First-principles data

## (101) surface of α-cristobalite SiO2 with 4.9 Q³ silanols per nm², reaction Ga-O-H* + ZnEt2 → Ga-O-ZnEt* + C2H6 (next cycle's ligand exchange; following O-H* + GaMe3 → O-GaMe2* + CH4 and then O-GaMe2* + H2O → O-GaMe(OH)* + CH4 and then O-GaMe(OH)* + H2O → O-Ga(OH)2* + CH4; the grafted Ga is bonded to one O and one OH of the surface), calculated in a cell of 1.63 square nanometers
transition-state theory on r²SCAN+rVV10 results
remark: this method missed its lab check on barriers; the starting surface has a lower form
base-10 logarithm of the forward reaction rate (s⁻¹ per vacant site) for the gaseous reactant at 1 Torr and 100 °C: -1.0
base-10 logarithm of the forward reaction rate (s⁻¹ per vacant site) for the gaseous reactant at 1 Torr and 200 °C: -0.7
base-10 logarithm of the forward reaction rate (s⁻¹ per vacant site) for the gaseous reactant at 1 Torr and 300 °C: -0.5
base-10 logarithm of the forward reaction rate (s⁻¹ per vacant site) for the gaseous reactant at 1 Torr and 400 °C: -0.3
log10(k/s⁻¹) from the adsorbed state at 100 °C: 1.7
log10(k/s⁻¹) from the adsorbed state at 200 °C: 4.1